With hybrid DFT (HSE06), we obtain for FeTi4(PO4)6 (space group C2) a calculated band gap of 2.92 eV.
Calculations on pseudo-hollandite TlCr5Se8 with r2SCAN shifted to the HSE06 gap yield a calculated onset above band gap of 0.33 eV, an onset of direct absorption at 10 per μm of 1.38 eV, a direct absorption at 589 nm of 29 per μm and an efficiency of an ideal solar cell 0.5 μm thick by direct absorption of 22.6 %.
Calculations on Fe2Co (space group P-1) with DFT (r2SCAN) yield a nearest neighbours (Fe–Co) of 2.44 Å and a nearest neighbours (Fe–Fe) of 2.46 Å.
With hybrid DFT (HSE06), we obtain for Li3CuFe2O6 (space group C2/m) a calculated band gap of 2.08 eV.
With DFT (r2SCAN), we obtain for TaRh2Cu (space group Fm-3m) a unscreened plasma energy of free electrons of 3.57 eV, a lowest plasmon of 14.35 eV, a sunlight absorbed by an opaque piece of 43 %, a daylight through a 10 nm film of 23 % and a mean interband ε2 from 800 to 2500 nm of 43.
With r2SCAN+rVV10, we obtain for LaEuTe4 (space group P4mm) a calculated band gap of 0.00 eV.
Calculations on Hf2TiBi2 (space group Cmc21) with DFT (r2SCAN) yield a states at the Fermi level of 0.65 per eV per atom.
With r2SCAN+rVV10, we obtain for KTb(C2O4)(SO4)·H2O (space group P21/c) (remark: 4f levels left out) an energy above hull of 15 meV/atom and a density of 3.61 g/cm³.